GGA-PBEsol run on Pt5Pd3 (space group R-3m), Cu substituting for Pd, 1 in 12 finished: density of states within about 0.4 eV of the Fermi level = 1.515 states/eV per atom
evGW0@PBEsol run on InGaAlSb₃ (space group #8) finished: theoretical widest gap near the Fermi level = 0.904 eV, theoretical gap between filled and empty levels = 0.904 eV
LDA run on Fe5Si3 (space group P63/mcm) finished: density of states within about 0.4 eV of the Fermi level = 0.964 states/eV per atom, spin polarisation near the Fermi level = -40.39 %, largest spin moment on one atom = 1.731 μB; vs observed: ordered moment = 1.55 μB (D8_8 (Mn5Si3 type), for Fe, 0 K, 6g site)
LDA run on La₂GeI₂ (space group #164), sheet, 3 layers thick finished: theoretical smallest direct gap = 0.296 eV
GGA-PBEsol run on Li₃SrTa₄O₁₂ (space group #204) finished: density of states within about 0.4 eV of the Fermi level = 0.138 states/eV per atom
LDA run on Mg₂Hg₂Pb₃GeAs₈ (space group #5) finished: theoretical band gap = 0.00 eV
MS-B86bl run on Ir₃Rh₂ (space group #139), neutral Vac_Rh center, supercell of 25 atoms, under rhodium-rich conditions (remark: doubtful: it includes the strain energy of another functional's geometry) finished: formation energy = 2.31 eV
optB88-vdW run on TiMo₂TaSe₈ (space group #25), Sb_Mo center (site 2 of 2), 1 in every 8 substituted (remark: doubtful: it includes the strain energy of another functional's geometry) finished: substitution energy = 2.80 eV
r²SCAN run on (100) HfTi₂O surface (space group #65), 6.9-Å-thick slab finished: density of states within about 0.2 eV of the Fermi level = 1.005 states/eV per atom
GGA-PBEsol run on Sc4Pt3Ga (space group R-3m), (11-20) surface, 6.9 Å film finished: density of states within about 0.2 eV of the Fermi level = 0.678 states/eV per atom
BLYP run on tristrontium tungstate (space group #148), Ta_W center (site 1 of 2), 1 in every 4 substituted finished: net spin moment of the cell = 1 μB, largest spin moment on one atom = 0.098 μB
GGA-PBEsol run on Sr₂CuP₂O₈ (space group #12), neutral Vac_O center (site 1 of 3), 26-atom supercell (remark: not the ground state) finished: net spin moment of the cell = 2 μB, largest spin moment on one atom = 0.548 μB
r²SCAN run on Cd₆SSe₄Te (space group #1), Al_Cd center (next to 1 S, 2 Se and 1 Te), 1 in every 18 substituted finished: lattice constant a = 6.149 Å, lattice constant b = 7.542 Å, lattice constant c = 8.714 Å, mean distance from the doped site to its 4 nearest neighbours = 2.450 Å, change in volume per atom = -0.211 %
MS-PBEl run on HfVSe₃Te (space group #8), sheet, 2 layers thick finished: density of states within about 0.2 eV of the Fermi level = 0.317 states/eV per atom, spin polarisation near the Fermi level = 60.82 %, largest spin moment on one atom = 1.618 μB
PET-MAD-S 1.6 (machine-learned potential) run on CaY₂Ru (space group #123) finished: volume = 28.5 Å³ per atom
r²SCAN run on Ni₂Cu₄Al₉ (space group #164), Fe_Ni center, 1 in every 6 substituted finished: substitution energy = 0.88 eV